Computed values

When InBi [F-43m] (-2.4% biaxial strain in the (110) plane, other dimensions held) is calculated with optB88-vdW, the strain energy E_s is 10.42 meV atom⁻¹ and the mean in-plane stress (negative in compression) is -1.823 GPa.

When rutile GeO2 [P42/mnm] (+1% biaxial strain in the (100) plane) is calculated with rigid-ion Morse (force field), the strain energy E_s is 3.056 meV atom⁻¹ and the mean in-plane stress (negative in compression) is 5.159 GPa.

When CSi3 [R3m] (ε_biax = -2.4% in the (0001) plane) is calculated with DFT (PBEsol) (remark: doubtful), the strain energy E_s is 10.15 meV atom⁻¹.

We ran SevenNet-l3i5 (machine-learned potential) on Ga3PAs2 [Imm2] (+3.38% shear strain between [010] and [100]) and found that its strain energy E_s is 1.849 meV atom⁻¹ and its τ is 0.780 GPa.

When BST50 [Amm2] (+0.75% uniaxial strain parallel to [001]) is calculated with DFT (PBE), the strain energy E_s is 0.020 meV atom⁻¹ and the uniaxial stress (tension positive) is 0.282 GPa.

We ran DFT (PBEsol) on zinc indium selenide [I-4] (ε_biax = +1% in the (001) plane) and found that its strain energy E_s is 0.812 meV atom⁻¹ and its mean in-plane stress (negative in compression) is 0.482 GPa.

We ran DFT (r2SCAN) on Pt3ZnO6 [Cmmm] (+0.5% uniaxial strain parallel to [100]) and found that its strain energy E_s is 0.224 meV atom⁻¹ and its uniaxial stress (tension positive) is 1.416 GPa.

When baddeleyite-type TiO2 [P21/c] (+3% biaxial strain in the (100) plane) is calculated with DFT (PBE) (remark: doubtful: it includes the strain energy of another functional's geometry), the strain energy E_s is -1.107 meV atom⁻¹.

When Ba3ZrHf2O9 [P4/mmm] (ε_biax = +1% in the (001) plane) is calculated with PET-OMat-S (machine-learned potential), the strain energy E_s is 3.072 meV atom⁻¹ and the mean in-plane stress (negative in compression) is 3.215 GPa.

We ran DFT (PBEsol) on Hg4S2TeSe [P-4m2] (ε_biax = +1.2% in the (110) plane) and found that its strain energy E_s is 0.890 meV atom⁻¹ and its mean in-plane stress (negative in compression) is 0.442 GPa.

When Na2H3CO4F [P2_1/m] (ε_biax = -2% in the (010) plane) is calculated with SevenNet-0 (machine-learned potential), the strain energy E_s is 2.601 meV atom⁻¹ and the mean in-plane stress (negative in compression) is -2.113 GPa.

When ordered Ge2.5Si0.5N4 [R-3m] (ε_biax = -2% in the (10-10) plane) is calculated with DFT (PBEsol), the strain energy E_s is 14.56 meV atom⁻¹ and the mean in-plane stress (negative in compression) is -12.17 GPa.

When a 2D sheet of Hf3Se5Te (ε_biax = +1.2% in plane) is calculated with DFT (PBE), the strain energy E_s is 2.631 meV atom⁻¹ and the average in-plane stress (tensile positive) is 0.883 N/m.

We ran PET-MAD-S 1.6 (machine-learned potential) on ordered W0.75Mo0.25O3 [P4/mmm] (-3% uniaxial strain parallel to [100]) and found that its strain energy E_s is 24.38 meV atom⁻¹ and its uniaxial stress (tension positive) is -20.54 GPa.

We ran rigid-ion Morse (force field) on Ti3GeO8 [Cmmm] (ε_biax = +2.4% in the (010) plane) and found that its strain energy E_s is 19.18 meV atom⁻¹ and its mean in-plane stress (negative in compression) is 12.00 GPa.

When scotlandite (lead sulfite) (+2% uniaxial strain parallel to [001]) is calculated with DFT (PBEsol), the strain energy E_s is 0.882 meV atom⁻¹ and the uniaxial stress (tension positive) is 1.070 GPa.